Calculated properties

CuGa$_2$Te$_4$ in P$\bar{4}$2m by r2SCAN+rVV10 -> average Bader charge of Cu 0.22 e, average Bader charge of Ga 0.67 e, average Bader charge of Te -0.39 e
Sr3Ni3Ga4 in R3m by r²SCAN -> average Bader charge of Sr 1.32 e, average Bader charge of Ni -0.64 e, average Bader charge of Ga -0.51 e
Na6OSI2 in Fm-3m by r²SCAN -> average Bader charge of Na 0.85 e, average Bader charge of O -1.63 e, average Bader charge of S -1.61 e, average Bader charge of I -0.92 e
C$_6$H$_{16}$Br$_4$CuN$_2$ in P$\bar{1}$ by r2SCAN+rVV10 -> average Bader charge of N -1.10 e, average Bader charge of H 0.17 e, average Bader charge of Cu 0.77 e, average Bader charge of C 0.17 e, average Bader charge of Br -0.58 e
MnRhAl2 in P4/mmm by r²SCAN -> average Bader charge of Mn -0.68 e, average Bader charge of Rh -2.32 e, average Bader charge of Al 1.50 e
Ti$_8$In$_2$C$_3$N$_3$ in P$\bar{3}$m1 by r²SCAN -> average Bader charge of Ti 1.63 e, average Bader charge of In -0.83 e, average Bader charge of C -1.92 e, average Bader charge of N -1.87 e
Mn2Ta9S6 in P-62m by r²SCAN -> average Bader charge of Mn -1.13 e, average Bader charge of Ta 1.02 e, average Bader charge of S -1.15 e
RaSr$_2$Bi$_2$ in P$\bar{3}$m1 by r2SCAN+rVV10 -> average Bader charge of Ra 1.33 e, average Bader charge of Sr 1.35 e, average Bader charge of Bi -2.02 e
YCuGa3 in I4mm by r²SCAN -> average Bader charge of Y 1.67 e, average Bader charge of Cu -0.68 e, average Bader charge of Ga -0.33 e
Mg2InSbN4 in Pmn21 by r²SCAN -> average Bader charge of Mg 1.70 e, average Bader charge of In 1.55 e, average Bader charge of Sb 2.32 e, average Bader charge of N -1.82 e
V$_3$O$_2$F$_6$ in P$\bar{1}$ by r2SCAN+U -> average Bader charge of V 2.17 e, average Bader charge of O -1.13 e, average Bader charge of F -0.71 e
ScFePH in P4/nmm by r²SCAN -> average Bader charge of Sc 1.69 e, average Bader charge of Fe 0.39 e, average Bader charge of P -1.40 e, average Bader charge of H -0.67 e
Ti6PdC4 in Cmcm by r²SCAN -> average Bader charge of Ti 1.60 e, average Bader charge of Pd -1.79 e, average Bader charge of C -1.95 e
Y$_2$Fe$_6$Ge$_3$ in P$\bar{6}$2m by r²SCAN -> average Bader charge of Y 1.67 e, average Bader charge of Fe 0.00 e, average Bader charge of Ge -1.12 e
Sr$_3$PtP$_2$ in Pnma by r2SCAN+rVV10 -> average Bader charge of Sr 1.36 e, average Bader charge of Pt -1.05 e, average Bader charge of P -1.52 e
C$_2$H$_8$AgClN$_2$O$_4$ in P2$_1$/c by r2SCAN+rVV10 -> average Bader charge of Ag 0.55 e, average Bader charge of C 0.33 e, average Bader charge of O -1.05 e, average Bader charge of N -1.10 e, average Bader charge of H 0.24 e, average Bader charge of Cl 3.28 e